## OH-terminated α-cristobalite SiO$_2$(101) bearing 4.9 single Si–OH groups per square nanometer, Hf atom (in C9H24HfN3; bonded to 3 N, and to 2 O of the surface) of the adsorbed product of the step O-H* + Hf(NEtMe)4 → O-Hf(NEtMe)3* + HNEtMe, coverage 0.61 per nm²
r2SCAN on r2SCAN+rVV10 geometries results
remark: the product may have lower forms
atoms-in-molecules (AIM) charge on Hf in the ground state: 2.43 e
net Bader charge of the core-ionized hafnium atom, core-hole charge included: 2.46 e
adsorbate Bader electron gain in the core-hole state (overstates charge transfer): 0.21

## amorphous InGaZnO$_4$, O atom (bonded to 3 In and 1 Zn; 2.61 Å from the defect) at an O vacancy holding two H (charge +2; as one H on metal and a hydroxyl; the missing O was bonded to 3 In and 1 Zn; nearest metals Zn at 1.7 Å, In at 2.2 Å, In at 2.3 Å, In at 2.5 Å and Zn at 3.0 Å)
HSE06 on r2SCAN geometries results
remark: such values missed their lab check; a learned potential made the glass
C_Q (e²qQ/h) of ¹⁷O: 1.52 MHz